Calculated properties

| formula | case | method | remark | (+1/0) charge transition level above the a-InGaZnO4 VBM [eV] |
|---|---|---|---|---|
| an O vacancy with added H and F near the interface of amorphous SiO2 on amorphous InGaZnO4 | 1.2 Å into the amorphous InGaZnO4 from interface 2 | TASK | one site in one model; a metastable level in HSE06; the same calculation in HSE06 missed its lab check | 1.08 |